DFT results

We ran r²SCAN+rVV10 shifted to the HSE06 gap on Tl$_2$NdSmSe$_4$ (#10) and found that its RI at 589 nm (along b) is 2.98, its refractive index at 589 nm for light polarized along a is 2.98 and its index of refraction at 589 nm for light polarized perpendicular to the ab-plane is 3.04.